DFT results

| Formula | Symmetry | Method | Result |
|---|---|---|---|
| La3Fe2Ga3 | C2/m, no. 12 | r2SCAN | d_NN(Fe–Fe) 2.45 Å; minimum iron–gallium bond distance d_min 2.49 Å; minimum lanthanum–iron bond distance d_min 2.75 Å; minimum lanthanum–gallium bond distance d_min 3.19 Å |
| K3HSe2O8 | C2/c, no. 15 | r2SCAN | minimum hydrogen–oxygen bond distance d_min 1.21 Å; minimum selenium–oxygen bond distance d_min 1.63 Å; minimum potassium–oxygen bond distance d_min 2.71 Å |
| hexagonal GdCu5 | - | r2SCAN | d_NN(Cu–Cu) 2.48 Å; minimum gadolinium–copper bond distance d_min 2.90 Å |
| BaMg5Ge2 | Immm, no. 71 | r2SCAN | minimum magnesium–germanium bond distance d_min 2.74 Å; minimum barium–germanium bond distance d_min 3.49 Å |
| K2NiRh2Se6 | C2/m | r2SCAN | minimum nickel–selenium bond distance d_min 2.42 Å; minimum rhodium–selenium bond distance d_min 2.50 Å; minimum potassium–selenium bond distance d_min 3.26 Å |
| ZnP4 | P21/c, no. 14 | r2SCAN | d_NN(P–P) 2.18 Å; minimum zinc–phosphorus bond distance d_min 2.47 Å |
| CsCl3 | R-3m, no. 166 | r2SCAN+rVV10 | d_NN(Cl–Cl) 2.30 Å; minimum cesium–chlorine bond distance d_min 3.41 Å |
| CaGaAlSe4 | P4/nbm | r2SCAN+rVV10 | minimum gallium–selenium bond distance d_min 2.40 Å; minimum aluminum–selenium bond distance d_min 2.41 Å; minimum calcium–selenium bond distance d_min 3.16 Å |